First-principles data

When rhombohedral MnZnCr3AlSe8 (R3m, rhombohedral) is calculated with HSE12, the magnetic moment is 1.00 Bohr magnetons per atom. We ran vdW-DF on the (11-20) surface of ScAgSn (P-6m2) (11.7 Å film) and found that its work function is 3.97 eV.